Simulation summary

| crystal | symmetry | case | functional | remark | result |
|---|---|---|---|---|---|
| half-cell reaction [VOF4(H2O)]⁻(aq) + H⁺(aq) + e⁻ ⇌ [VF4(OH)(H2O)]⁻(aq) | - | - | ωB97M-V/SMD//B3LYP-D4 with no outer waters | this method missed its lab check; the method's mean absolute error on like measurements is 0.49 V | standard reduction potential vs. SHE 0.77 V |
| (100) surface of β-ZrF4 | - | ligand transfer F* + TiBr4 → Br* + TiFBr3, which hands Br to a top Zr atom (originally bonded to 6 F), 1.54 nm² supercell | rev-vdW-DF2//r2SCAN+rVV10 | not checked against measurements | adsorption energy of the unreacted molecule (negative = exothermic) -0.47 eV; E_rxn, isolated reactants to isolated products 0.10 eV; energy of the adsorbed products relative to the separated reactants, before desorption -0.38 eV; energy change on desorption of the gaseous product 0.48 eV |
| bare cubic TaN(100) | - | recoil ejection of Ta from the surface, Ta atom 0.35 Å below the topmost atom, with 5 Ta-N bonds to the surface, 9.477 eV recoil along the outward surface normal, 0.77 nm² cell, 0 K, single trajectory | r2SCAN molecular dynamics | - | instantaneous restoring force experienced by Ta at time 204.48 fs 0.63 eV/Å; instantaneous restoring force experienced by Ta at time 269.04 fs 0.31 eV/Å |
| bare Ta(110) surface | - | reaction ZnEt* → Zn* + Et* (further dissociation; following ZnEt2 → ZnEt* + Et*; the grafted Zn is bonded to three Ta of the surface), 1.23 nm² supercell | r2SCAN+rVV10 | not checked against measurements | reaction energy, E(products) − E(reactants) -0.44 eV; E_rxn to the product, at the best site located -0.78 eV |
| reaction Sc(acac)3* → Sc(CH3C(O)CHC(CH2)O)(acac)2* + H* on Al/Sc-terminated Al3Sc(111) precovered with 2.5 CH3CH(CH2)CH3 per nm² | - | 2.03 nm² cell, acac: acetylacetonate | harmonic transition-state theory on rev-vdW-DF2 | this method missed its lab check on clean surfaces' barriers; may be too fast, as any rise to the separated fragments isn't counted | 200 °C forward rate constant, log10(k/s⁻¹) 3.3; 300 °C forward rate constant, log10(k/s⁻¹) 5.1; 400 °C forward rate constant, log10(k/s⁻¹) 6.3; common logarithm of the reaction probability per surface collision from the gas phase at 300 °C, layer blocking not included 0.0 |
| MoSi2 | I4/mmm | Cl_{i} migration, via kick-out of Si by Cl, along [001], the slowest diffusion direction | r2SCAN+rVV10 + harmonic transition-state theory on rescaled r2SCAN geometries and vibrations | not checked against measurements; one saddle of the network is mostly a move of host atoms, with an assumed prefactor; most of the impurity would be trapped at vacancies, so a measured diffusivity would be lower | log₁₀[D(100 °C)/(m² s⁻¹)] -26.9; log₁₀[D(400 °C)/(m² s⁻¹)] -17.3; log₁₀[D(800 °C)/(m² s⁻¹)] -13.0; apparent activation energy of the diffusion coefficient at 400 °C 1.57 eV; log10 of the diffusion pre-exponential factor D_0 (m²/s) at 400 °C -5.6 |
| CW2 | P-31m | Cd_{i} migration | optB86b-vdW on r2SCAN geometries | not checked against measurements | E_m in the (001) plane 1.28 eV; 3D migration barrier 3.13 eV; solution energy at the highest saddle point, relative to bulk Cd 8.15 eV |
| amorphous phase of InGaZnO4 (3 K/ps quench) | - | O atom (of a hydroxyl; neighbours Ga at 1.91 Å (which has 4 O), Ga at 1.93 Å (4 O); H at 0.980 Å; 0.98 Å from the defect) at interstitial H (charge -1; as a hydroxyl; nearest metals Ga at 2.4 Å, Ga at 2.4 Å, Zn at 2.6 Å, Ga at 3.2 Å and Ga at 3.3 Å) | r2SCAN ΔSCF | a learned potential made the glass; it may ionize in a larger cell; metals trap two of the electrons, and in HSE06 such forms are almost never as stable as charge +1; without the cell's charged background, about 0.2 eV higher per unit of positive charge | XPS chemical shift ΔE_b of the O 1s level relative to its mean in the defect-free film 1.99 eV |
| β-Si3N4(0001) with surface densities of 6.0 nm⁻² for NH2 and 6.0 nm⁻² for NH | - | band of the twist of NH2 bonded to Hf and N (mixed with the rock of NH2 bonded to Hf and N; bend of NH bonded to Hf and N; one mode per cell) at the reacting site after the step N-HfCl3* + N2H4 → N-HfCl2(NHNH2)* + HCl (earlier: HfCl4 binds at N-H and loses Cl as HCl), 1.5 nm² surface cell | rev-vdW-DF2 | such values missed their lab check in r2SCAN+rVV10; the product may have lower forms | ν̃_harm 1126 cm⁻¹ |
| rhombohedral BaO3Ti | R3m | Mn atom occupying a Ba lattice site (Mn_{Ba}) | HSE06 | - | shortest Mn–O bond length, q = +5 1.56 angstrom; Mn dopant offset from the lattice site at q = +5 1.24 angstrom; shortest Mn–O bond length, q = +1 1.89 angstrom; Mn dopant offset from the lattice site at q = +1 1.36 angstrom; shortest Mn–O bond length, q = 0 2.14 angstrom; Mn dopant offset from the lattice site at q = 0 0.89 angstrom |
| bare Si(100)-p(2×2) surface with asymmetric dimers | - | one impact of a neutral 25 eV Ne atom, at normal incidence, aiming point 0.1 Å from the highest Si atom, line of incidence 0.10 Å from surface Si and 1.82 Å from Si at a depth of 1.4 Å, substrate at 0 K | r2SCAN molecular dynamics | not checked against measurements; the slab is thin for this impact; not converged with the k-mesh; one trajectory, not a mean | broken-bond count in the slab among the atoms that remain, after relaxation 10; number of new slab bonds among the atoms that stay, after relaxing 15 |
| cubic ZnS (F-43m) doped with Ga on 6.25% of the Zn sites (1.6×10²¹ cm⁻³) | - | periodically repeated neutral dopants, lattice constants fixed at the undoped r2SCAN values, no SOC | LAK on r2SCAN geometries | not checked against measurements; the conduction band edge is ill-defined | shift of the lowest majority-spin component of the split CBM relative to the undoped CBM -0.787 eV; spectral weight of the lowest CBM-derived majority-spin level 49 %; shift of the second-lowest majority-spin component of the split CBM relative to the undoped CBM 0.436 eV; spectral weight of the second-lowest component of the split conduction band edge, spin majority 50 % |
| Ga–N bond cleavage in GaF2(H2O)-NHGa(OH)2(H2O) (a cluster model of GaN) by F⁻ in aqueous solution | - | with 3 extra explicit water molecules and 1 M etchant, route where the new group first attaches to the metal | LC-ωPBE-D3(BJ)/SMD//B3LYP-D4 | this method missed its lab check; includes the metal's uptake of water; the metal may hold too few waters; forms with a further bridge, which can be much lower, were left out | ΔG of the reactant complex vs. separated reactants (25 °C) 4.9 kJ mol⁻¹; Gibbs free energy change at 25 °C from the separated reactants to transition state 1 (Ga-F bond-forming step) 12.3 kJ mol⁻¹; relative free energy of the pre-cleavage intermediate carrying a new non-aqua ligand on the metal (25 °C, sum of isolated reactants set to zero) -3.3 kJ mol⁻¹; Gibbs free energy change ΔG on going from the separated reactants to the second TS (Ga–N scission) at 25 °C 56.2 kJ mol⁻¹; G_rel of the product complex (25 °C, reference: infinitely separated reactants) -21.3 kJ mol⁻¹ |
| otherwise adsorbate-free InSb(110) surface | - | reaction AsH3(g) + CH3* → AsH2* + CH4(g) (exchange with a surface group; the molecule's H atom bonds to the surface group's C atom, and the rest of the molecule stays on the surface) at a surface In atom, next to an H-covered Sb atom, in-plane cell area 1.80 nm² | transition-state theory on rev-vdW-DF2//r2SCAN+rVV10 | not checked against measurements | log10 of the reaction rate per free site in s⁻¹ from the gas at 1 Torr and 300 °C -3.0; log10 of the reaction rate per free site in s⁻¹ from the gas at 1 Torr and 400 °C -2.3; log10 of the reaction rate per free site in s⁻¹ from the gas at 1 Torr and 500 °C -1.7; log10 k (s⁻¹) for barrier crossing from the adsorbed state, 300 °C 3.6; log10 k (s⁻¹) for barrier crossing from the adsorbed state, 400 °C 4.7; log10 k (s⁻¹) for barrier crossing from the adsorbed state, 500 °C 5.6 |
| Sb replacing Si at a Si dangling bond with two C and one N back bonds near the 4H-SiC(11-20)/nitrided SiO2 interface | - | 0.7 Å into the 4H-SiC from interface 1 | HSE06 | one site in one model | spin-only total magnetic moment of the supercell, charge state 0 0.00 Bohr magnetons; shortest bond length of the Sb atom, to N, charge state 0 2.079 angstrom; IAO partial charge on Sb (charge state 0) 0.97 e |
| reaction Rh(Me-amd)(CO)2* → Rh(CH3NC(CH3)NCH2)(CO)2* + H* on Rh(111) precovered with 1.9 Me-amd per nm² | - | 1.57 nm² cell, Me-amd: N,N'-dimethylacetamidinate | r2SCAN+rVV10//rev-vdW-DF2 | the same calculation in rev-vdW-DF2 missed its lab check on clean surfaces' barriers; the slab's lower magnetic state isn't used | activation energy from the adsorbed reactant 0.84 eV; TS energy vs. gas-phase reactant -3.17 eV |
| OH-terminated α-cristobalite SiO2(101) with 4.9 single Si-OH groups per nm² | - | band of the O-H stretch of OH bonded to Hf and Si (one mode per cell) at the reacting site before the step O-Hf(OMe)3* + H2S → O-Hf(OMe)2(SH)* + MeOH (earlier: Hf(OMe)4 monomer binds at O-H and loses OMe as MeOH), 1.6 nm² surface cell | PBEsol | not checked against measurements | infrared intensity per cell for polarization perpendicular to the surface 43 km/mol |
| diffusion of P along the Rh(111)–TaN(0001) coincidence boundary, with N-terminated WC-type TaN | - | coincidence-site match of 16:13 surface cells, θ = 13.9°, TaN strain 1.5%, 1.5% | r²SCAN | this method missed its lab check; an idealized interface | [-101] diffusion activation energy, migration plus any defect formation 1.32 eV; [1-21] diffusion activation energy, migration plus any defect formation 1.32 eV; change in diffusion activation energy from bulk to boundary (direction of lowest activation energy) -0.75 eV; lowest grain-boundary diffusion activation energy relative to bulk, including the segregation energy -1.69 eV |
| In2O3 (amorphous) | - | O atom (of a hydroxyl; neighbours In at 2.15 Å (which has 5 O), In at 2.17 Å (5 O); H at 0.974 Å; 0.97 Å from the defect) at interstitial H (charge -1; as a hydroxyl; nearest metals In at 2.6 Å, In at 2.7 Å, In at 2.9 Å, In at 3.2 Å and In at 3.2 Å) | HSE06 on r2SCAN geometries | such values missed their lab check; a learned potential made the glass; metals trap two of the electrons, and in HSE06 such forms are almost never as stable as charge +1; includes a lasting rearrangement of the glass; the sign means little, as η is near 1 | oxygen-17 quadrupolar coupling C_Q 6.53 MHz; electric-field-gradient (EFG) asymmetry η 0.76 |
| Re | P6_3/mmc | freestanding 0.48-nm-thick (10-10)-oriented thin film, 4 atomic layers, both surfaces Re-terminated and cleaved 0.80 Å above the next layer, T = 300 K, transport along [0001] | PBEsol on rescaled r2SCAN geometries | not checked against measurements | Sharvin conductance per unit width 7.14 G₀/nm; area-specific ballistic conductance G_bal/A 1.16 ×10¹⁵ S/m²; area-normalized ballistic conductance relative to bulk 0.757; electrical conductivity normalized to the bulk value for the same constant relaxation time 0.662 |
| cubic O3Y2 | Ia-3 | N atom occupying an O lattice site paired with a vacant O site (N_{O}–Va_{O}), charge +2, spin 1/2, about C1 symmetry, nucleus: O with 4 Y at 2.22 to 2.42 Å, 4.16 Å from the atom with the most spin | r2SCAN on HSE06 geometries | in a test radical the isotropic part was over 25% off the all-electron value | isotropic part of the ¹⁷O hyperfine tensor -4.79 MHz; anisotropic part b of the ¹⁷O hyperfine interaction (A∥ = a_iso + 2b) -3.14 MHz |
| Ge(111), with one H on each top Ge atom | - | etch step (*Ge)GeF3 + H2O(g) → *GeH + GeF3(OH)(g) (H2O breaking the last Ge-Ge back bond), 1.25 nm² cell | HSE06-D3(BJ)//r2SCAN+rVV10 | its k-points omit Γ, so the gap may be too wide | bottom of the slab's unoccupied states relative to vacuum at the end of the step, with any evolved gas removed -3.05 eV |
| AlN | - | Ge atom occupying an Al lattice site paired with a Hf atom occupying an Al lattice site (Ge_{Al}–Hf_{Al}), charge -2, atom: Hf with 4 N at 2.01 to 2.29 Å and 1 Ge at 2.47 Å, part of the defect | r²SCAN | - | Hf Bader charge q (ground state) 1.87 e |
| 4H-CSi | - | Sc atom occupying a Si lattice site paired with a native C interstitial (Sc_{Si}–C_{i}), at the k site of Si, total magnetic moment 0 μ_B for q = -1 and 1 μ_B for q = -2 | DD-r2SCAN | such values missed their lab check | emission bandwidth at 0 K for hole capture by a center of charge -2 0.42 eV |
| missing O atom near the interface of amorphous HfO2 with amorphous In2O3 | - | 3.7 Å from interface 1 in a-In2O3, coordinated by 3 In | TASK | one site in one model; a metastable level in HSE06; the glass itself may hold the carrier; the same calculation in HSE06 missed its lab check | E_t − E_v (+1/0), a-In2O3 0.80 eV |
| gas-phase dissociative electron attachment e⁻ + Cu(nacnac)(SMe2) → Cu(SMe2) + nacnac⁻ | - | nacnac: N,N'-dimethyl-2,4-pentanediiminato | ωB97M-V//ωB97X-D3(BJ) | not checked against measurements | thermodynamic threshold (T = 0 K) 2.25 eV |
| HfO2 (polar orthorhombic Pca2₁) doped with La on 6.25% of the cation sublattice and charge-balanced by vacancies on 1.56% of O sites | - | (001) film, 0% biaxial strain, one Hf30La2O63 SQS | PBEsol | not checked against measurements | calculated bandgap energy (counting any defect levels) 3.50 eV |
| aqueous [TaO(C6H4NO2)(OH)3]⁻ | - | octahedral, singlet, ligand bound by 1 carboxyl O and 1 ring N; ligand, in any protonation state: picolinate | B3LYP-D4/C-PCM with 12 explicit outer waters | - | average Ta–O bond distance for coordinated carboxy groups 2.107 angstrom; d_av(Ta–N_ring) 2.431 angstrom; mean Ta–O(oxido) bond length 1.807 angstrom; mean Ta–O(hydroxido) bond length 1.994 angstrom; number of H-bonds donated by the solute to the outer waters 3; total number of HBs accepted from the outer solvating waters 6 |
| ZrN | Fm-3m | Sb migration by the vacancy mechanism, on Zr's site, paired with a vacancy of Zr | optB86b-vdW on r2SCAN geometries | not checked against measurements; activation energies built on it missed their lab check | 3D migration barrier 4.11 eV; energy of the highest solute–vacancy exchange transition state above the lowest-energy solute–vacancy pair 1.62 eV |
| GaN | P6_3mc | N primary knock-on atom (PKA), wurtzite, coordinated by 4 Ga, 192-atom supercell at 0 K, recoil direction about 3° from [11-20] and 38° from the direction to a bonded neighbor, impact parameter 0.2 Å with the N atom 3.2 Å ahead | r2SCAN molecular dynamics | not checked against measurements | stored defect energy after relaxation (15.7 eV PKA) 7.48 eV; stored defect energy after relaxation (17.2 eV PKA) 7.48 eV |
| amorphous In-Ga-Zn oxide (In:Ga:Zn = 1:4:1) | - | Ga atom (bonded to 4 O; 2.75 Å from the defect) at interstitial H (charge -1; as H on metal; nearest metals Zn at 1.6 Å, Ga at 1.8 Å, Ga at 2.4 Å, Ga at 2.8 Å and Ga at 2.9 Å) | r²SCAN | such values missed their lab check; a learned potential made the glass; usually not the lowest form at this charge; includes a lasting rearrangement of the glass | ⁷¹Ga quadrupolar coupling constant C_Q 22.9 MHz; electric-field-gradient (EFG) asymmetry η 0.68 |
| B2Hf | P6/mmm | interstitial Si atom (Si_{i}) | PBEsol on r2SCAN geometries | not checked against measurements; may not be converged with the cell's size; it pushes an atom of B off its site | solution energy of Si relative to bulk Si 8.39 eV |